AgAlTe2 (I-42d), Ge-on-Al substitution, on 1 of 10 sublattice sites | PET-OMat-S (machine-learned potential) | substitution energy E_sub: 1.5 eV
Zr6C2PN (R3) | DFT (PBEsol) (remark: doubtful: it includes the strain energy of another functional's geometry) | enthalpy of mixing ΔH_mix from the R3c end members Zr3CN and Zr3CP: 12.90 meV atom⁻¹
CoAg (R-3m), (10-10) face, 3.9 Å slab | DFT (LDA) | density of states within about 0.2 eV of the Fermi energy: 1.810 states/eV per atom | near-E_F spin polarization: -82.30 % | maximum atom-resolved spin moment: 1.943 Bohr magnetons
AgBiPCl, S-on-P substitution in a sheet, +1% in-plane biaxial strain, 11.1% S doping | DFT (PBEsol) | thickness between the outermost atoms: 4.566 Å | average nearest-neighbor distance at the 6-coordinate dopant site: 2.788 Å | change in the in-plane area per atom: 0.000 %
Cd3SSeTe (P3m1), neutral interstitial Cd, supercell size: 24 atoms | PBE+D3(BJ) (remark: doubtful) | total spin moment per cell: 0.182 Bohr magnetons | maximum atom-resolved spin moment: 0.071 Bohr magnetons
PbCdTe2 (R-3m) | DFT (LDA) | density of states within about 0.2 eV of the Fermi energy: 0.152 states/eV per atom | average Fermi velocity: 5.181 10⁵ m/s
Nb2W2Te3Se5, nanosheet | MACE-MPA-0 (machine-learned potential) | mixing energy relative to isostructural NbWSe4 and NbWTe4 sheets: 1.268 meV atom⁻¹
B4N2AsP (R3m), (11-20) face, 4.5 Å slab | DFT (PBE) | electron work function: 5.3 eV
CeZr3O8 (Pm-3m) | DFT (PBE) | B_0: 218 GPa
Al2AsSb (R3m), neutral Sb-on-Al antisite (next to 3 As and 1 Sb), 28-atom cell | DFT (PBE) | average displacement of first-nearest-neighbor atoms away from the defect site: 0.261 Å | largest host-atom relaxation distance: 0.332 Å
2H-MoSe2, neutral Se-site vacancy, +3.6% biaxial strain in the (0001) plane, 24-atom supercell | rev-vdW-DF2 | average displacement of first-nearest-neighbor atoms away from the defect site: -0.029 Å | largest host-atom relaxation distance: 0.039 Å
GaAs, (110) surface slab, approximately 8 Å thick, with Sb on the outermost As sites | DFT (PBEsol) | E_vac − E_CBM: 4.0 eV
KLaHf2O6 (Imm2), (100) face, 5.9 Å slab | DFT (PBE) | computed direct band gap: 3.664 eV
TiTaGe2Si2 (F222), (110) surface, 8.5 Å film | DFT (PBEsol) | surface energy per unit area: 2.3 J m-2
wurtzite InP (P63mc), (10-10) face, 10.9 Å slab | DFT (PBE) | surface energy per unit area: 0.5 J m-2; vs experiment: InP (F-43m): surface energy = 0.86 J/m² ((110) face, fracture surface energy)
In4GaAlN6 (P3m1), neutral antisite Ga on the In sublattice (site 4 of 4), supercell size: 36 atoms | HSE06@PBE | computed largest E_g near the Fermi energy: 1.393 eV | computed ε(lowest unoccupied) − ε(highest occupied): 1.393 eV